NaNbS6 [Cc]
functional: r2SCAN
electron DOS effective mass: 7.2 m_0
effective density of states for electrons at room temperature: 4.8e+20 cm^-3
gap to the next-higher conduction band: 0.14 eV
effective mass of holes: 3.8 m_0
valence-band density-of-states effective mass: 5.5 m_0
hole effective density of states (Nv) at room temperature: 3.2e+20 cm^-3